amorphous In-Ga-Zn oxide (In:Ga:Zn = 2:1:2), O atom (bonded to 2 In, 1 Ga and 1 Zn; 3.32 Å from the defect) at an O vacancy (charge 0; the missing O was bonded to 3 In and 1 Zn; nearest metals In at 1.7 Å, Zn at 1.8 Å, In at 2.1 Å, In at 2.6 Å and Zn at 3.5 Å) / r²SCAN (remark: not checked against measurements; a learned potential made the glass; with the core hole its sign may differ) / initial-state O 1s core-level shift (CLS) from the mean O binding energy in the defect-free film: -0.45 eV / initial-state O 1s core-level binding energy shift relative to the same atom in the defect-free structure: -0.09 eV
amorphous Ga-Zn oxide (Ga:Zn = 1:1), Zn atom (bonded to 4 O; 2.38 Å from the defect) at interstitial H (charge -1; as a hydroxyl; nearest metals Zn at 2.2 Å, Zn at 2.3 Å, Zn at 2.4 Å, Zn at 2.5 Å and Zn at 2.8 Å) / HSE06 on r2SCAN geometries (remark: such values missed their lab check; a learned potential made the glass; metals trap two of the electrons; includes a lasting rearrangement of the glass) / nuclear quadrupole coupling constant C_Q of ⁶⁷Zn: -10.9 MHz
wurtzite AlN in P63mc, Li on Al's site next to Si on Al's site, charge 0, spin 1/2, about C1 symmetry / HSE / spin population summed over all Al atoms: 0.00 electrons / spin population summed over all Li atoms: 0.02 electrons / spin population summed over all N atoms: 0.98 electrons / spin population summed over all Si atoms: 0.00 electrons
monoclinic ZrO2 in P21/c, Ag on Zr's site, charge +2, spin 1/2, about C1 symmetry, nucleus: O with 3 Zr at 2.17 to 2.24 Å, with the most spin / r2SCAN on HSE06 geometries (remark: a lower, rearranged state exists; in a test radical the isotropic part was over 25% off the all-electron value) / isotropic ¹⁷O HFCC: -88.2 MHz / axial component of the ¹⁷O hyperfine tensor, (A∥ − A_iso)/2: -109 MHz